crystal  symmetry  case  method  remark  result
beta-trisilicon tetranitride  P63/m, #176  P substitutional on Si (PSi)  hybrid DFT (HSE06)  a charge may not be stable; an unsure finite-size correction; the carriers may be the host's own; the host's gap may be too narrow; this method missed its lab check  (3−/5−) thermodynamic transition level above the valence band edge 5.75 eV; (3−/5−) thermodynamic transition level below the conduction band edge 0.01 eV
niobium disilicide  P6222, #180  Mn diffusing by the vacancy mechanism, substitutional on the Nb site, paired with V_Nb  optB86b-vdW on r2SCAN geometries  -  Mn magnetic moment at the saddle point 1.44 μ_B
amorphous In-Ga-Zn oxide (In:Ga:Zn = 4:2:3)  -  In atom (neighbours O at 2.17, 2.17, 2.17, 2.21, 2.22 and 2.35 Å; nearest metal Zn at 2.94 Å; 4.78 Å from the defect) at an O vacancy holding one H (charge 0; as H on metal; the missing O was bonded to 1 In, 1 Ga and 2 Zn; nearest metals Zn at 1.8 Å, Ga at 1.9 Å, Zn at 2.1 Å, In at 2.6 Å and Zn at 3.3 Å)  HSE06 on r2SCAN geometries  a learned potential made the glass; it may ionize in a larger cell; this form is never the stable one in HSE06  s-channel spin population in the atom's projector augmented-wave sphere 0.008 electrons; p-orbital spin population in the atom's PAW sphere 0.002 electrons; d-projected spin population within the atomic PAW sphere 0.001 electrons
gaseous [Al(NMe2)3]2  -  name: tris(dimethylamido)aluminium dimer  binary-encounter-Bethe (BEB) theory on G0W0 levels//ωB97X-D3(BJ)  not checked against measurements  electron ionization (EI) cross-section peak energy 72 eV
ordered Hf0.5Zr0.5O2  Pc, #7  W–H complex (W_Hf–H_i), total magnetic moment 1 μB for q = +2 and 2 μB for q = +1, metastable configuration at q = +2  HISS  the pair isn't bound at some charges; the host also self-traps holes; from an extrapolated curve; such barriers missed their lab check, and real ones can be far lower  classical hole trapping barrier from configuration-coordinate potential energy curves, defect charge +1 before capture 1.66 eV
GaN (P63mc) with Ti on 6.25% of the Ga sites (2.7×10²¹ cm⁻³)  -  periodic array of neutral dopants, at the undoped r2SCAN lattice, site symmetry m, no spin-orbit coupling  DFT (r2SCAN)  the same calculation in HSE06 missed its lab check; another form is close in energy, and other methods may prefer it; dopant states pin the Fermi level, so the carrier count is an estimate  calculated energy gap change due to doping, between the band edges of host character 0.198 eV
CH3CH(CH3)NCHCH3 adsorbed on Al/Cu-terminated η2-CuAl (001) (b < c < a axis convention)  -  -  r2SCAN+rVV10//rev-vdW-DF2  the same calculation in rev-vdW-DF2 missed its lab check on binding energies  G_ads (harmonic), 10 Pa, 200 °C -0.27 eV; G_ads (harmonic), 10 Pa, 300 °C 0.03 eV; G_ads (harmonic), 10 Pa, 400 °C 0.32 eV
gaseous GeCl3(O2CH)  -  name: trichloro(formato)germane  binary-encounter-Bethe (BEB) theory on Hartree-Fock orbitals with an ωB97M-V threshold  not checked against measurements  total electron-impact ionization cross section Q_ion(12 eV) 0.0552 Å²; total electron-impact ionization cross section Q_ion(15 eV) 0.982 Å²
α-quartz SiO2(10-10) with 7.6 vicinal silanols per nm²  -  etch step (*O)3Si(OH) + HF(g) + NH3(g) → (*O)3SiF + H2O(g) + NH3(g) (HF replacing OH, with NH3 as the proton's relay), 1.31 nm² cell  r2SCAN+rVV10  -  ΔZPE of reaction (isolated reactants to isolated products) 0.00 eV
the gas-phase oxidative addition IrH(PF3)3 + Si2H6 → IrH(SiH3)2(PF3)3  -  -  ωB97X-D3(BJ)  -  ΔS‡(298 K, 1 bar) relative to separated reactants on the singlet surface -175.8 J/(mol K); zero-point vibrational energy contribution to the enthalpy of activation from separated reactants along the singlet path 5.9 kJ mol⁻¹
amorphous Ga-Zn mixed oxide with a molar Ga-to-Zn ratio of 2:1  -  Ga atom (bonded to 4 O at 1.80 to 1.89 Å), undefected host, quenched structure no. 5  r2SCAN with semicore states  such values missed their lab check; a learned potential made the glass; the sign means little, as η is near 1  ⁷¹Ga NMR quadrupolar coupling parameter C_Q -17.7 MHz
freestanding (0001)-oriented film of wurtzite GaN (P63mc, 3 cation layers thick)  -  (2×2) surface cell, OH⁻ on the positive face and H⁺ on the negative face, 3 of each added per 35 Å²  r2SCAN+rVV10  not checked against measurements  effective coordination number CN_eff for cation plane 1, starting from the surface with positive polarization charge 4.5
adsorbate-free Mo(110)  -  band of the C-H stretch of CH3 bonded to Mo and Si (the 3rd highest in wavenumber of 3 such; one mode per cell) at the reacting site after the step SiHMe3 → SiMe3* + H*, simulation cell of 1.1 nm²  r2SCAN+rVV10  the product may have lower forms  average length of the stretching bonds 1.129 Å; k_∥ (Cartesian, interatomic, along the bond) 20.6 eV/Å²
the aqueous conversion of [Zr(C6H5O7)(OH)2(H2O)2]⁻ (capped trigonal prismatic, singlet, ligand bound by 1 alcohol O and 2 carboxyl O, protonated at carboxyl O) to [Zr(C6H5O7)(OH)2(H2O)]⁻ (octahedral, singlet, ligand bound by 1 alcohol O and 2 carboxyl O, protonated at carboxyl O)  -  balanced by liquid water; ligand, in any protonation state: citrate  ωB97M-V/SMD//B3LYP-D4 with 12 explicit outer waters and a learned potential's vibrations  not checked against measurements; unsure by about 10 kJ/mol  ΔG° at 25 °C 19.0 kJ mol⁻¹
F-covered Si(100)-p(2×1) with all dimers doubly occupied (one F per dimer Si)  -  O atom (in C5H2F6O2; bonded to C, and to Si of the surface; accepting an H bond from O) of reacted hexafluoroacetylacetone (enol) (inserted into a surface Si-Si bond), at a coverage of 0.85/nm²  r2SCAN ΔSCF on r2SCAN+rVV10 geometries  not checked against measurements; other products may be lower  core-level O 1s binding-energy shift relative to O bonded to C in gaseous Hhfac -0.43 eV; initial-state part of the O 1s shift (relative to O bonded to C in gaseous Hhfac) 1.27 eV; screening (final-state) part of the O 1s binding-energy shift vs. O bonded to C in gas-phase hexafluoroacetylacetone -1.70 eV
reaction (CH3)3CNH2* → CH3C(CH2)(CH3)NH2* + H* on Rh(111) precovered with 1.3 hfac per nm²  -  1.57 nm² cell, hfac: hexafluoroacetylacetonate  r2SCAN+rVV10//rev-vdW-DF2  the same calculation in rev-vdW-DF2 missed its lab check on clean surfaces' barriers; the slab's lower magnetic state isn't used; the clean surface's cell may differ in width  ΔE_TS relative to the clean surface (gas-phase reference for both) -0.41 eV
rhenium  P63/mmc, #194  isolated 0.48 nm thick (10-10) slab, 4 atomic layers thick, both Re surface layers 0.80 Å above the subsurface layer as cut, current in the [1-210] direction at 300 K  PBEsol + non-self-consistent spin-orbit coupling on rescaled r2SCAN geometries  not checked against measurements  conductance per unit width in the ballistic limit 7.29 G₀/nm; ballistic conductance per unit cross-sectional area 1.19 ×10¹⁵ S/m²; ballistic conductance per unit area normalised by its bulk value 1.22; σ/σ_bulk in the constant relaxation time approximation with τ = τ_bulk 1.09
niobium trialuminide  I4/mmm, #139  Pt diffusing by the vacancy mechanism, substitutional on the Al site, paired with V_Al  DFT (r2SCAN)  -  Q_Bader(Pt), lowest-energy state -3.10 e; magnetic moment of the platinum atom in the minimum-energy configuration 0 μ_B; ground-state relaxation volume -1.1 Å^3; d_min(Pt-Al) in the lowest-energy configuration 2.64 Å; d_min(Pt-Nb) in the lowest-energy configuration 2.94 Å
gaseous Bi(NH2)2  -  name: diamidobismuth  binary-encounter-Bethe (BEB) theory on G0W0 levels//ωB97X-D3(BJ)  this method missed its lab check  peak electron-impact TICS 11.2 Å²
magnesium monoxide  Fm-3m, #225  Nb substitutional on Mg (NbMg), charge +1, spin 1, about D4h symmetry, nucleus: O with 6 Mg at 2.08 to 2.11 Å, 4.7 Å from the atom with the most spin, mean of 8 alike  hybrid DFT (HSE06)  -  a_iso(¹⁷O) -0.41 MHz; ¹⁷O anisotropic hfi parameter (A∥ − a)/2 -0.15 MHz; nuclear quadrupole coupling constant of ¹⁷O -0.05 MHz; spin-up minus spin-down electron count in the atom's Voronoi cell 0.001 electrons; p-orbital spin population in the atom's PAW sphere 0.001 electrons
vacant O site in amorphous In–Ge oxide (In:Ge = 5:1)  -  -  HISS  a learned potential made the glass; leaves out levels buried in the valence band; some of its traps are shallow in r2SCAN, and may ionise in a larger cell  σ of the occupied KS defect level over sites, charge 0 0.61 eV
bulk Ga2O3  C2/m  etch reaction 1/2 Ga2O3(s) + 3 HCl(g) + DME(g) → GaCl3(DME)(g) + 1.5 H2O(g) (DME = 1,2-dimethoxyethane)  r2SCAN+rVV10  -  overall ΔE per removed atom -1.07 eV
amorphous In-Ga-Zn-O (In:Ga:Zn = 3:1:1)  -  In atom (bonded to 6 O; 3.98 Å from the defect) at an O vacancy (charge 0; the missing O was bonded to 1 In and 2 Ga; nearest metals In at 1.4 Å, Ga at 1.8 Å, Ga at 2.3 Å, In at 3.5 Å and In at 3.5 Å)  DFT (r2SCAN)  such values missed their lab check, which had only other elements; a learned potential made the glass; it may ionize in a larger cell  ¹¹⁵In C_Q -168 MHz; asymmetry η_Q of the quadrupole coupling tensor 0.76
rutile GeO2  P42/mnm  interstitial B, charge +3, no free-carrier scattering, averaged over directions  HSE06 (partly with r2SCAN force constants) + T-matrix and Boltzmann transport  the same calculation in r2SCAN missed its lab check on dopants that give free carriers; the defect's scattering is probably a little low  phononic thermal conductivity at 300 K with 1 × 10¹⁷ defects per cubic centimeter 52.4 W/mK; κ_lat(300 K) at a defect concentration of 1×10¹⁸ cm⁻³ 52.2 W/mK; κ_lat(300 K) at a defect concentration of 1×10¹⁹ cm⁻³ 50.0 W/mK; phononic thermal conductivity at 300 K with 1 × 10²⁰ defects per cubic centimeter 37.6 W/mK; κ_L at 300 K with 1 × 10²¹ defects/cm³ 17.1 W/mK